Calculated properties

Q: What does r2SCAN+rVV10 give for a 3-atom Mo cluster on α-cristobalite SiO2(101) with 4.9 Cl per nm² (remark: this method missed its lab check; reactions weren't searched for, so a lower one may exist)?
A: The energy of the surface-bond-breaking configuration relative to the lowest-energy intact configuration is -4.13 eV.

Q: What does DFT-PBEsol give for Ta_6/β-Mo₂N(001) (bare surface) (remark: the same calculation in r2SCAN+rVV10 missed its lab check; reactions weren't searched for, so a lower one may exist)?
A: The energy of the surface-bond-breaking configuration relative to the lowest-energy intact configuration is -0.58 eV.

Q: What does r2SCAN+rVV10 give for Bi_6 cluster on Si(111):H with each top-layer Si atom bonded to one H (remark: this method missed its lab check; reactions weren't searched for, so a lower one may exist)?
A: The energy of the surface-bond-breaking configuration relative to the lowest-energy intact configuration is -0.03 eV.

Q: What does r2SCAN+rVV10 give for a 5-atom Mo cluster on TiN(111), with a full layer of F in the places of the next N (remark: an idealized termination; this method missed its lab check; reactions weren't searched for, so a lower one may exist)?
A: The energy of the surface-bond-breaking configuration relative to the lowest-energy intact configuration is -3.34 eV.

Task: estimate the DFT-PBEsol result for the clean distorted cubic TaN(100) surface with an adsorbed Ti_2 cluster (remark: a soft, vacancy-free slab, unlike the real crystal; the same calculation in r2SCAN+rVV10 missed its lab check; reactions weren't searched for, so a lower one may exist).
Answer: energy of the surface-bond-breaking configuration relative to the lowest-energy intact configuration -0.22 eV

Q: What does DFT-PBEsol give for a 4-atom Mo cluster on bare tetragonal W2N(001), of the β-Mo2N type (remark: the surface is metastable, as it has a lower form; the same calculation in r2SCAN+rVV10 missed its lab check; reactions weren't searched for, so a lower one may exist)?
A: The energy of the surface-bond-breaking configuration relative to the lowest-energy intact configuration is -1.96 eV.